Calculations on a Ga atom (bonded to 4 O; 3.64 Å from the defect) at an O vacancy (charge 0; the missing O was bonded to 1 In and 3 Ga; nearest metals Ga at 1.8 Å, Ga at 2.3 Å, Ga at 2.3 Å, In at 2.4 Å and Ga at 3.6 Å) in amorphous InGaZnO4 with LAK on r2SCAN geometries (remark: such values missed their lab check; a learned potential made the glass; it may ionize in a larger cell) yield a ⁷¹Ga C_Q of 19.9 MHz.